Computed values

r2SCAN+rVV10//rev-vdW-DF2 gives CH3CH2OH adsorbed on Mo(110) precovered with 1.7 C6H6 per nm² (1.75 nm² cell) (remark: the same calculation in rev-vdW-DF2 missed its lab check on clean surfaces; the clean surface's cell may differ in width) an adsorption energy penalty vs. the clean surface (positive = weaker binding) of 0.21 eV.
optB88-vdW//rev-vdW-DF2 gives SiCl/Si-terminated Mo3Si(110) with an F precoverage of 14.8 nm⁻² (1.35 nm² cell) (remark: the same calculation in rev-vdW-DF2 missed its lab check on clean surfaces; the surface itself rearranges; the layer rearranges into a higher form than its reference, and a lower one may exist; the layer has a lower arrangement that the search missed; may include a further rebuilding of the surface; the clean surface was searched harder than the layer) an adsorption energy penalty vs. the clean surface (positive = weaker binding) of 0.68 eV.
RPBE//rev-vdW-DF2 gives RhCl(PF3)2 adsorbed on Rh(111) precovered with 7.6 CO per nm² (1.57 nm² cell) (remark: the same calculation in rev-vdW-DF2 missed its lab check on clean surfaces; it may split as it lands) an adsorption energy penalty vs. the clean surface (positive = weaker binding) of 1.58 eV.